Crystal	Space group	Theory	Result
orthorhombic SrInGaO4	Pnma	r²SCAN	ε∞ (polaron model input) 4.15; total (electronic + ionic) dielectric constant used for polaron modeling 14.2; saturation velocity (textbook estimate) 1.68 10⁵ m/s
SrGa2O4	Pmmn	r²SCAN	ε∞ (polaron model input) 3.48; total (electronic + ionic) dielectric constant used for polaron modeling 11.7; saturation velocity (textbook estimate) 1.43 10⁵ m/s
orthorhombic GaAl3N4	Pmn21	r²SCAN	ε∞ (polaron model input) 4.47; total (electronic + ionic) dielectric constant used for polaron modeling 8.6